Calculated properties

Task: estimate the PBEsol result for Ge-alloyed polar Pca2₁ Hf$_{0.5}$Zr$_{0.5}$O$_2$ with Ge on 6.25% of cation sites ((111) film at -1% biaxial strain, one quasi-random Hf15Zr15Ge2O64 cell) (remark: not checked against measurements).
Answer: unit-cell dimension a 5.250 angstrom, b lattice parameter 4.990 angstrom and cell length c 5.024 angstrom

Q: What does HSE06 give for Al-substituted polar orthorhombic HfO$_2$ with Al on 6.25% of cation sites and 1.56% of the O sites vacant to compensate it (stress-free, one quasi-random Hf30Al2O63 cell) (remark: not checked against measurements)?
A: The unit-cell dimension a is 5.243 angstrom, the b lattice parameter is 5.013 angstrom and the cell length c is 5.049 angstrom.